First-principles data

InGaZnO$_4$ quenched into the amorphous state at 3 K ps⁻¹, O atom (bonded to 2 In and 1 Zn at 1.91 to 2.09 Å), undefected host, quenched structure no. 7; r2SCAN (remark: such values missed their lab check; a learned potential made the glass); ¹⁷O NMR quadrupolar coupling parameter C_Q: 5.38 MHz; EFG tensor asymmetry: 0.38
amorphous oxide with a metal composition of In:Ga:Zn = 4:2:3, O atom (bonded to 2 In and 1 Zn at 1.90 to 2.10 Å), undefected host, quenched structure no. 6; r2SCAN (remark: such values missed their lab check; a learned potential made the glass); ¹⁷O NMR quadrupolar coupling parameter C_Q: 6.05 MHz; EFG tensor asymmetry: 0.37
amorphous oxide with a metal composition of In:Ga:Zn = 2:1:1, O atom (bonded to 4 In; 3.89 Å from the defect) at an O vacancy holding one H (charge +1; as H on metal; the missing O was bonded to 3 In and 1 Ga; nearest metals In at 2.0 Å, Ga at 2.0 Å, In at 2.7 Å, In at 3.3 Å and Ga at 3.6 Å); HSE06 on r2SCAN geometries (remark: such values missed their lab check; a learned potential made the glass); ¹⁷O NMR quadrupolar coupling parameter C_Q: 1.73 MHz
amorphous Ga$_2$O$_3$, O atom (bonded to 3 Ga; to 4 Ga without the defect; 2.02 Å from the defect) at an O vacancy (charge +2; the missing O was bonded to 3 Ga; nearest metals Ga at 2.2 Å, Ga at 2.3 Å, Ga at 2.7 Å, Ga at 3.3 Å and Ga at 3.8 Å); r2SCAN (remark: such values missed their lab check; a learned potential made the glass); ¹⁷O NMR quadrupolar coupling parameter C_Q: 4.48 MHz; EFG tensor asymmetry: 0.35
amorphous oxide with a metal composition of In:Ga:Zn = 3:2:1, O atom (bonded to 2 Ga; 2.80 Å from the defect) at an O vacancy holding two H (charge 0; as two H on metals; the missing O was bonded to 2 In, 1 Ga and 1 Zn; nearest metals Zn at 1.9 Å, Ga at 2.1 Å, In at 2.5 Å, In at 3.1 Å and In at 3.6 Å); HSE06 on r2SCAN geometries (remark: such values missed their lab check; a learned potential made the glass); ¹⁷O NMR quadrupolar coupling parameter C_Q: 4.83 MHz
amorphous oxide with a metal composition of In:Ga:Zn = 2:2:1, O atom (bonded to 3 In at 2.13 to 2.29 Å), undefected host, quenched structure no. 8; r2SCAN with semicore states (remark: such values missed their lab check; a learned potential made the glass); ¹⁷O NMR quadrupolar coupling parameter C_Q: 4.05 MHz
amorphous oxide with a metal composition of In:Ga:Zn = 1:3:2, O atom (bonded to 2 Ga and 1 Zn; 3.47 Å from the defect) at an O vacancy holding two H (charge +2; as one H on metal and a hydroxyl; the missing O was bonded to 2 Ga and 1 Zn; nearest metals Ga at 1.7 Å, Zn at 1.9 Å, Ga at 2.5 Å, Ga at 3.1 Å and In at 3.5 Å); HSE06 on r2SCAN geometries (remark: such values missed their lab check; a learned potential made the glass); ¹⁷O NMR quadrupolar coupling parameter C_Q: 6.14 MHz
amorphous In-Ga-Zn oxide (In:Ga:Zn = 1:1:2), O atom (bonded to 2 In and 1 Ga at 1.88 to 2.19 Å), defect-free, quenched sample 2; LAK on r2SCAN geometries (remark: such values missed their lab check; a learned potential made the glass); ¹⁷O NMR quadrupolar coupling parameter C_Q: 4.22 MHz